Simulation summary

ordered CsTa₀.₅Nb₀.₅O₃ [No. 25], (001) biaxial strain, ε = -1.2% / r2SCAN meta-GGA (remark: doubtful) / hole mass (harmonic mean over directions): 1.573 m_e
ordered In₁.₅Ga₀.₅O₃ [No. 146], (0001) biaxial strain, ε = -1.6% / DFT (PBE) (remark: doubtful) / hole mass (harmonic mean over directions): 1.539 m_e
Ga₂B₂N₃P [No. 38] / DFT (PBE) / hole mass (harmonic mean over directions): 0.535 m_e
Zn2In2O5 [P63/mmc] / DFT (PBEsol) / hole mass (harmonic mean over directions): 2.374 m_e